Simulation summary

Q: What does HSE03 give for trigonal Al₂MoNb₃C₂ (P3m1)?
A: The D(E) averaged from about 0.2 eV below to about 0.2 eV above E_F is 0.331 states/eV per atom.

Task: estimate the DFT (PBEsol) result for rhombohedral MoTa₂HfO₆ (R3) (remark: doubtful: two programs disagree under PBEsol).
Answer: D(E) averaged from about 0.2 eV below to about 0.2 eV above E_F 0.495 states/eV per atom and maximum spin magnetic moment on a single atom 0.382 μB

Task: estimate the r2SCAN+rVV10 result for trigonal Sn₃S₂Se₂Te₂ (P3m1) (on the lattice of Pt3S2Se2Te2).
Answer: D(E) averaged from about 0.2 eV below to about 0.2 eV above E_F 0.211 states/eV per atom

Task: estimate the DFT (PBEsol) result for orthorhombic GaAlNi (Amm2).
Answer: D(E) averaged from about 0.2 eV below to about 0.2 eV above E_F 0.391 states/eV per atom